Crystal; Symmetry; Case; Method; Polarization extinction ratio (PER) of the wire grid at 193 nm [dB]; WGP transmission T (λ = 193 nm) [%]
Ba2Zn3Si; Fmmm, #69; -; Meep, on r²SCAN; 8.3; 23
NaV2O4; Pmmn, #59; -; Meep, on r²SCAN+U with the gap of HSE06; 17.9; 40
Sc5AsTe5; C2/m, #12; -; Meep, on r²SCAN+rVV10; 25.1; 28
Ba5CdZn2; I4/mcm, #140; -; Meep, on r²SCAN+rVV10; -2.2; 10
Na2Er2B2TeO10; P21/c, #14; -; Meep, on r²SCAN with the gap of HSE06; 7.0; 63
Ba2CdBi2; Cmc21, #36; -; Meep, on r²SCAN+rVV10 with the gap of HSE06; 10.0; 24
ordered Sn0.25Ge0.5Si0.25; I-42d, #122; -; Meep, on r²SCAN with the gap of HSE06; 14.5; 34
YAuAl; Pnma, #62; gap: HSE06, wavelength: 193, period: 100, width: 30, height: 150; Meep, on r²SCAN; 19.6; 30